Compound & Case & Theory & Remark & ΔE$_B$(Hf 4f7/2) relative to the substrate line [eV] \\
\hline
hydroxylated m-HfO$_2$(-111) slab with 2.3 singly coordinated and 2.3 bridge-bonded OH groups per nm² of surface & surface Hf atom (bonded to 6 O, and to F of the adsorbate; 1.5 Å below the adsorbate-free surface's top heavy atom; one of 2 alike) beside reacted XeF2 (split into Xe (on Hf) and 2 × F (on Hf)), adsorption density 0.76 nm⁻² & HSE06 ΔSCF on r2SCAN+rVV10 geometries & its lab check passed, but had no case like this; other products may be lower; less sure for a transition metal in a compound & 0.03 \\